DFT results

the reaction CH3CH2OH* → CH3CH2O* + H* on Ir(111) precovered with 7.8 CO per nm² (1.03 nm² cell) was studied in RPBE//rev-vdW-DF2 (remark: the layer rearranges into a higher form than its reference, and a lower one may exist; the reactant is unbound in this method, so this means little), where its activation energy from the adsorbed reactant equals 0.94 eV. Within optB88-vdW//rev-vdW-DF2, dissociation of adsorbed cyclo[CH2CHCHCHCHCHCHCH] into cyclo[CCHCH2CHCHCHCHCH]* and H* on Rh(100) (remark: the same calculation in rev-vdW-DF2 missed its lab check) is found to have an activation energy from the adsorbed reactant of 0.79 eV. Within r2SCAN+rVV10//rev-vdW-DF2, CH3CH(CH3)OH(ads) → CH3CH(CH2)OH(ads) + H(ads) on Ru(0001) at a CO precoverage of 9.8 nm⁻² (simulation cell of 1.02 nm² in the surface plane) (remark: the same calculation in rev-vdW-DF2 missed its lab check on clean surfaces' barriers) is found to have an activation energy from the adsorbed reactant of 1.00 eV and a transition-state destabilization relative to the clean surface, both energies referenced to the gas (positive = less stable) of 0.29 eV. the reaction Mo((CH3)3CN)2(N(CH3)2)2* → Mo((CH3)3CN)2(N(CH3)2)* + N(CH3)2* on Si-terminated tetragonal MoSi2(112) precovered with 4.8 Cl per nm² (simulation cell of 1.65 nm² in the surface plane) was studied in optB88-vdW//rev-vdW-DF2 (remark: the same calculation in rev-vdW-DF2 missed its lab check on clean surfaces' barriers; the surface itself rearranges; the layer rearranges into a higher form than its reference, and a lower one may exist), where its activation energy from the adsorbed reactant equals 1.14 eV. the reaction Ru(tmm)(CO)3* → Ru(CH2C(CH)CH2)(CO)3* + H* on Al-terminated RuAl(100) precovered with 22.3 Ru per nm² (1.61 nm² cell, tmm: trimethylenemethane) was studied in r2SCAN+rVV10//rev-vdW-DF2 (remark: the same calculation in rev-vdW-DF2 missed its lab check on clean surfaces' barriers; an adsorbed state may be short-lived; it may split as it lands; the program warned about an electronic state; the search may have missed a lower arrangement of the layer), where its activation energy from the adsorbed reactant equals 0.42 eV. the reaction Mo(PhMe)2* → Mo(cyclo[C(CH2)CHCHCHCHCH])(PhMe)* + H* on Mo(110) precovered with 1.1 PhMe per nm² (1.75 nm² cell) was studied in optB88-vdW//rev-vdW-DF2 (remark: the same calculation in rev-vdW-DF2 missed its lab check on clean surfaces' barriers; the barrier may be far too high, as the path may not begin at the reactant's lowest pose), where its activation energy from the adsorbed reactant equals 0.47 eV and its transition-state destabilization relative to the clean surface, both energies referenced to the gas (positive = less stable) equals 0.28 eV. the reaction Ni(EtCp)2* → Ni(cyclo[C(CHCH3)CHCHCHCH])(EtCp)* + H* on Al/Ni-terminated NiAl(110) precovered with 2.4 (EtCp) per nm² (simulation cell of 1.64 nm² in the surface plane) was studied in rev-vdW-DF2 (remark: this method missed its lab check on clean surfaces' barriers; the barrier may be too high, as the path starts above the reactants' lowest state; the layer rearranges into a higher form than its reference, and a lower one may exist; the search may have missed a lower arrangement of the layer), where its activation energy from the adsorbed reactant equals 1.60 eV, its transition-state energy relative to the gas-phase reactant equals 0.71 eV and its transition-state destabilization relative to the clean surface, both energies referenced to the gas (positive = less stable) equals 0.88 eV. Within RPBE//rev-vdW-DF2, the reaction Ni(iPr-dad)2* → Ni(CH3CH(CH3)NCHCHNC(CH3)CH3)(iPr-dad)* + H* on Ni/Si-terminated NiSi(111) precovered with 3.9 CH3 per nm² (1.54 nm² cell, iPr-dad: 1,4-diisopropyl-1,4-diazabutadiene) (remark: the reactant is unbound in this method, so this means little) is found to have an activation energy from the adsorbed reactant of 1.54 eV. Within RPBE//rev-vdW-DF2, the reaction Ti(CH3)Cl3* → Ti(CH3)Cl2* + Cl* on Si-terminated C54-TiSi2(111) precovered with 8.8 CH3 per nm² (1.36 nm² cell) (remark: the surface itself rearranges; an adsorbed state may be short-lived; it may split as it lands; the barrier may be too high, as the path starts above the reactants' lowest state; the layer rearranges into a higher form than its reference, and a lower one may exist; may include a further rebuilding of the surface; the reactant is unbound in this method, so this means little) is found to have an activation energy from the adsorbed reactant of 3.43 eV. the reaction Cu(hfac)2* → Cu(hfac)* + hfac* on Al/Cu-terminated η2-CuAl(001) (axes b < c < a) (hfac: hexafluoroacetylacetonate) was studied in RPBE//rev-vdW-DF2 (remark: it probably has a faster way to split; an earlier saddle may be higher), where its activation energy from the adsorbed reactant equals 0.13 eV and its transition-state energy relative to the gas-phase reactant equals -2.50 eV. the reaction CHCC* → CCC* + H* on Al/Cu-terminated θ-CuAl2(101) was studied in r2SCAN+rVV10//rev-vdW-DF2 (remark: the same calculation in rev-vdW-DF2 missed its lab check; the surface itself rearranges), where its activation energy from the adsorbed reactant equals 1.69 eV.